Simulation summary

BaSnBi (Cmcm) was studied in r²SCAN+rVV10, where its product of resistivity and electron mean free path along the least favourable axis equals 95.1 ×10⁻¹⁶ Ω m².
Within r²SCAN+rVV10, C$_{12}$H$_{14}$Cl$_{4}$N$_{4}$O$_{2}$Pt (P$\bar{1}$) is found to have an energy above hull (E$_{hull}$) of 199 meV/atom, an E$_{coh}$ of 4.69 eV per atom, a mass density of 2.43 g/cm3 and a formation energy per atom including spin-orbit coupling of -0.328 eV per atom.
Within r²SCAN+rVV10, MnSn$_{3}$Se$_{4}$ (Cmmm) is found to have a g(E$_{F}$) of 0.004 per eV per atom.
BaRhPtIn$_{2}$ (P4/nmm) was studied in r2SCAN, where its interband part of Im ε(ω) at a photon energy of 3 eV equals 8.0 and its interband part of Im ε(ω) at a photon energy of 5 eV equals 3.6.
Within r²SCAN+SOC, sodium pyrosulfate (P$\bar{1}$) is found to have a spin-orbit-induced spin splitting in the valence band of 0.00 meV, a k-linear spin-splitting coefficient of the valence band of 0.00 eV Å, a conduction-band spin splitting of 0.00 meV and a conduction band spin splitting parameter α$_{c}$ of 0.00 eV Å.
Within r²SCAN+rVV10, In$_{2}$GeI$_{8}$ (C2/m) is found to have a computed energy band gap of 1.79 eV.
Within r²SCAN+rVV10, C$_{6}$H$_{8}$AgIN$_{2}$ (P$\bar{1}$) is found to have an electric field gradient V$_{zz}$ at Ag of -7.83 ×10²¹ V/m², a silver electric field gradient (EFG) asymmetry parameter of 0.47, an electric field gradient V$_{zz}$ at I of -25.2 ×10²¹ V/m², an iodine electric field gradient (EFG) asymmetry parameter of 0.91, an unsigned quadrupole coupling constant (QCC) of I of 419 MHz and a position of the highest-frequency peak in the iodine NQR spectrum of 112 MHz.
Within r²SCAN+rVV10, Sn$_{3}$S$_{2}$Br$_{2}$ (C2/m) is found to have a volume of 28.3 Å^3/atom.